DFT results

Formula, Space group, Functional, E_f [eV atom⁻¹]
Ca4NaF10, C2/m, DFT-r2SCAN, -3.77
Ba3Mg4Au4, Immm, DFT-r2SCAN, -0.61